r2SCAN run on orthorhombic intermetallic Ru₂CuAl [Pmmm, no. 47], on the lattice of Pt2CuAl finished: N(E) within ~0.2 eV of EF = 1.383 states/eV per atom, average electron speed at the Fermi level = 3.066 10⁵ m/s
MS2 run on tetragonal InBN₂ [P-4m2, no. 115], -1.5% uniaxial strain along [001] finished: strain energy = 2.296 meV per atom, uniaxial stress (tension positive) = -4.916 GPa
TASK run on rhombohedral GdInO₃ (gadolinium indate) [R-3c, no. 167] finished: largest local spin magnetic moment μ_spin = 6.757 μ_B
RS-DDH run on tetragonal SrSc₂S₄ (strontium scandium sulfide) [I422, no. 97], on the lattice of SrAl2S4 finished: theoretical VBM–CBM gap = 2.8 eV
HSE06 run on tetragonal NaAgGa₂Te₄ (sodium silver gallium telluride) [I-4, no. 82], -0.75% biaxial strain in the (001) plane (remark: without LO-TO splitting) finished: highest phonon wavenumber at q = 0 (without LO–TO splitting) = 207 cm-1
LDA run on monoclinic CsKScBiTe₄ [P2/m, no. 10] (remark: doubtful) finished: electron effective mass = 0.21 m_0
N12 run on Cu3GeN [Pm-3m] finished: min. optical phonon freq. at Γ (imag. as negative) = -37.27 cm-1
HISS run on Zr3SiSe [Cmcm], +0.8% biaxial strain in the (001) plane finished: theoretical VBM–CBM gap = 0.0 eV
LDA run on trigonal K₂RuO₂F [P-3m1, no. 164] finished: net magnetic moment μ = 0.1 Bohr magnetons per atom
HSE06 run on Cs2AgBiCl6 double perovskite [Fm-3m] finished: theoretical VBM–CBM gap = 2.8 eV [experiment: band gap 2.8 eV (indirect)]
optB88-vdW run on ZrGaAl2 [I4/mmm] (remark: without LO-TO splitting) finished: highest phonon wavenumber at q = 0 (without LO–TO splitting) = 269 cm-1
r2SCAN run on theta-manganese mononitride [I4/mmm, no. 139], +0.8% biaxial strain in the (001) plane finished: net magnetic moment μ = 0.0 Bohr magnetons per atom
SevenNet-0 (machine-learned potential) run on orthorhombic intermetallic Eu₂Ag₂Al [Immm, no. 71] finished: isotropic shear modulus μ (Hill approximation) = 13.19 GPa, isotropic Young's modulus in the Voigt–Reuss–Hill (VRH) scheme = 35.98 GPa, Poisson's ratio (Hill) = 0.364, vL (polycrystal) = 2.977 km/s, polycrystalline shear wave velocity = 1.378 km/s, Debye temperature (elastic) = 155.7 K
MACE-MPA-0 (machine-learned potential) run on triclinic Cu₂Hg₂In₂TeS₅ [P1, no. 1] finished: cell volume per atom = 25 Å³/atom
r2SCAN run on MoPt2Zn [P4/mmm] finished: theoretical density = 15.61 g/cm3, mean distance to the closest neighbouring atom = 2.724 Å, lattice constant a = 2.768 Å, c = 7.659 Å, ⟨dNN⟩ (Pt site, 12-fold coordination) = 2.748 Å
PBEsol+DMFT run on hexagonal MoN₂ (molybdenum dinitride) [P-6m2, no. 187], +1.5% biaxial strain in the (0001) plane finished: largest persistent d-electron local moment in the paramagnet = 0.000 μ_B, largest instantaneous d-shell magnetic moment = 1.676 μ_B